A C atom (bonded to 2 H, O and C; one of 5 alike) of intact adsorbed Nb(OEt)5 on α-cristobalite SiO2(101) with 4.9 single silanols per nm² (coverage 0.61 per nm²) was studied in r2SCAN ΔSCF on r2SCAN+rVV10 geometries (remark: not checked against measurements), where its core-level C 1s binding-energy shift (relative to C bonded to 2 H, O and C in gaseous Nb(OEt)5) equals -0.17 eV, its initial-state part of the C 1s shift (relative to C bonded to 2 H, O and C in gaseous Nb(OEt)5) equals 0.42 eV and its final-state (screening) part of the C 1s shift (relative to C bonded to 2 H, O and C in gaseous Nb(OEt)5) equals -0.59 eV. A C atom (bonded to 3 H and N; one of 2 alike) of intact adsorbed SiMe3(NMe2) on bare Mo(110) (coverage 0.89 per nm²) was studied in r2SCAN ΔSCF on r2SCAN+rVV10 geometries (remark: not checked against measurements; at best metastable, as a reacted form is lower), where its core-level C 1s binding-energy shift (relative to C bonded to 3 H and N in gaseous SiMe3(NMe2), after adding the adsorbate-free surface's work function) equals -0.64 eV, its initial-state part of the C 1s shift (relative to C bonded to 3 H and N in gaseous SiMe3(NMe2), after adding the adsorbate-free surface's work function) equals 2.04 eV and its final-state (screening) part of the C 1s shift (relative to C bonded to 3 H and N in gaseous SiMe3(NMe2), after adding the adsorbate-free surface's work function) equals -2.68 eV. Within r2SCAN ΔSCF on r2SCAN+rVV10 geometries, a C atom (in C7H20NSi, which has no bond to the surface; bonded to 3 H and Si; C-Si 1.87 Å) of reacted SiMe3(NEt2) (turned into C7H20NSi (with H from the slab, with no bond to the surface)) on Ru(0001), with a full layer of H in fcc hollows (coverage 0.99 per nm²) (remark: not checked against measurements; other products may be lower; a charge-transfer final state, so the main line may lie higher) is found to have a core-level C 1s binding-energy shift (relative to C bonded to 3 H and Si in gaseous SiMe3(NEt2), after adding the adsorbate-free surface's work function) of 1.77 eV and a final-state (screening) part of the C 1s shift (relative to C bonded to 3 H and Si in gaseous SiMe3(NEt2), after adding the adsorbate-free surface's work function) of -1.26 eV. Within PBEsol ΔSCF on r2SCAN+rVV10 geometries, a C atom (in C3H5O2; bonded to 2 O and C) of reacted EtCOOH (split into C3H5O2 (on Zr) and H (on O)) on hydroxylated monoclinic ZrO2 (-111) facet with 4.5 μ-OH groups per nm² (at a coverage of 0.75/nm²) (remark: not checked against measurements; other products may be lower; less sure, as electrons probably drifted into a level that the hole pulls down) is found to have a core-level C 1s binding-energy shift (relative to C bonded to 2 O and C in gaseous EtCOOH) of -1.85 eV. Within r2SCAN ΔSCF on r2SCAN+rVV10 geometries, a C atom (in C2H5Zn; bonded to 2 H, C and Zn) of the adsorbed product of the step O-H* + ZnEt2 → O-ZnEt* + C2H6 on hydroxylated m-HfO2(-111) slab with 2.3 singly coordinated and 2.3 bridge-bonded OH groups per nm² of surface (at a coverage of 0.76/nm²) (remark: not checked against measurements; the product may have lower forms) is found to have a core-level C 1s binding-energy shift (relative to C bonded to 2 H, C and Zn in gaseous ZnEt2) of -0.78 eV, an initial-state part of the C 1s shift (relative to C bonded to 2 H, C and Zn in gaseous ZnEt2) of 0.23 eV and a final-state (screening) part of the C 1s shift (relative to C bonded to 2 H, C and Zn in gaseous ZnEt2) of -1.01 eV. Within HSE06 ΔSCF on r2SCAN+rVV10 geometries, a C atom (in C4H10AlO; bonded to 3 H and Al) of the adsorbed product of the step N-H* + AlMe2(OiPr) → N-AlMe(OiPr)* + CH4 on β-Si3N4(0001) surface with 6.0 NH2 and 6.0 NH groups per nm² (at a coverage of 0.67/nm²) (remark: not checked against measurements; the product may have lower forms) is found to have a core-level C 1s binding-energy shift (relative to C bonded to 3 H and Al in gaseous AlMe2(OiPr)) of -2.15 eV. Within HSE06 ΔSCF on r2SCAN geometries, a C–C defect pair (C_O–C_Al) in α-aluminum(III) oxide (R-3c) (charge -1, atom: C with 1 C at 1.32 Å and 2 O at 1.43 to 1.46 Å, part of the defect) (remark: such values missed their lab check) is found to have a core-level C 1s binding-energy shift (relative to C on Al's site at charge +1) of -5.24 eV.